Calculated properties

When Bi6S2Se4Te3 (#8) is calculated with rev-vdW-DF2, the atomic volume is 30.2 Å³/atom.
When HfMoN6Nb3Zr (#38) is calculated with DFT-PBEsol, the atomic volume is 10.7 Å³/atom.
When O3SbSc (#160) is calculated with Hartree-Fock, the atomic volume is 15.5 Å³/atom.
When Ca2CdAg (P4/mmm) is calculated with DFT-PBEsol, the atomic volume is 25.5 Å³/atom.
We ran DFT-PBEsol on Ag8CdGa6InSr4 (#121) and found that its atomic volume is 22.0 Å³/atom.
When Ag7AuSn (#44) is calculated with DFT-HSE06, the atomic volume is 18.3 Å³/atom.
We ran DFT-PBEsol on Au4CaP2 (#136) and found that its atomic volume is 18.5 Å³/atom.
When ordered GaP0.5Sb0.5 (#122) is calculated with DFT-PBEsol, the atomic volume is 23.9 Å³/atom.